Calculated properties

According to GGA-PBE, strontium tin oxide (SrSnO<sub>3</sub>) [P4/mbm, No. 127] (under biaxial strain of -0.75% in the (001) plane) has a lattice constant a of 5.702 Å, a lattice constant c of 4.203 Å, a density of 6.182 g/cm³, a mean distance to the nearest neighbour of 2.184 Å, a shortest distance from Sr to its first shell of neighbours of 2.617 Å and a longest distance from Sr to its first shell of neighbours of 2.851 Å. Experiment gives unstrained SrSnO3 (orthorhombic, Pnma) a density of 6.56 g/cm³ (powder, X-ray density). At the GGA-PBE level, GaInO<sub>3</sub> [Cm, No. 8] (under biaxial strain of +1.5% in the (100) plane) shows a lattice constant a of 12.27 Å, a lattice constant b of 3.274 Å, a lattice constant c of 6.544 Å, a density of 6.126 g/cm³, a mean distance to the nearest neighbour of 1.983 Å and a shortest distance from Ga to its first shell of neighbours of 1.904 Å. At the PBE+D3(BJ) level, ZrHf<sub>2</sub>S<sub>6</sub> [C2/m, No. 12] (under biaxial strain of -3% in the (001) plane) shows a lattice constant a of 12.70 Å, a lattice constant b of 3.507 Å, a lattice constant c of 8.636 Å, a density of 5.693 g/cm³, a mean distance to the nearest neighbour of 2.523 Å and a shortest distance from S to its first shell of neighbours of 2.518 Å. According to GGA-PBE, LiScFe2O4 [P4/mmm] (at 2 GPa) has a lattice constant a of 3.742 Å, a lattice constant c of 5.731 Å, a density of 4.710 g/cm³, a mean distance to the nearest neighbour of 1.993 Å, a shortest distance from Fe to its first shell of neighbours of 1.872 Å and a longest distance from Fe to its first shell of neighbours of 1.872 Å. According to r²SCAN, lanthanum hexaboride (LaB<sub>6</sub>) [Pm-3m, No. 221] has a lattice constant a of 4.152 Å, a density of 4.726 g/cm³, a mean distance to the nearest neighbour of 1.859 Å, a shortest distance from B to its first shell of neighbours of 1.660 Å and a longest distance from B to its first shell of neighbours of 1.762 Å. As measured, it has a = 4.16 Å (CaB6 type (D21)) and a density of 4.73 g/cm³. At the r²SCAN level, Mo<sub>2</sub>WAl [P2/m, No. 10] (under biaxial strain of +0.8% in the (100) plane) shows a lattice constant a of 2.699 Å, a lattice constant b of 4.433 Å, a lattice constant c of 5.356 Å, a density of 10.66 g/cm³, a mean distance to the nearest neighbour of 2.667 Å and a shortest distance from W to its first shell of neighbours of 2.699 Å. At the LDA level, ordered Si<sub>0.25</sub>Ge<sub>0.75</sub> [P3m1, No. 156] (under biaxial strain of +1.5% in the (0001) plane) shows a lattice constant a of 3.980 Å, a lattice constant c of 12.80 Å, a density of 4.652 g/cm³, a mean distance to the nearest neighbour of 2.412 Å, a shortest distance from Ge to its first shell of neighbours of 2.375 Å and a longest distance from Ge to its first shell of neighbours of 2.449 Å. At the GGA-PBE level, AuLiTe [Fddd, No. 70] (ε_[010] = -3%, uniaxial) shows a lattice constant a of 10.15 Å, a lattice constant b of 10.47 Å, a lattice constant c of 12.13 Å, a density of 6.836 g/cm³, a mean distance to the nearest neighbour of 2.679 Å and a shortest distance from Te to its first shell of neighbours of 2.607 Å.